{"formula": "tetragonal HfZr2SiO8", "sg": "No. 82", "xc": "GGA-PBEsol", "hole mass (harmonic mean over directions) [m_e]": 2.164}
{"formula": "trigonal InGaAlP3", "sg": "No. 156", "xc": "mBJ", "hole mass (harmonic mean over directions) [m_e]": 0.347}
{"formula": "tetragonal YScInN3", "sg": "No. 107", "xc": "GGA-PBE", "hole mass (harmonic mean over directions) [m_e]": 0.375}
{"formula": "hexagonal Ge3Hf3N8", "sg": "No. 174", "case": "ε_biax = -3% in the (0001) plane, all other strains zero", "xc": "r2SCAN meta-GGA", "hole mass (harmonic mean over directions) [m_e]": 1.415, "energy relative to the unstrained cell [meV/atom]": 25.85, "mean in-plane stress, positive in tension [GPa]": -8.355}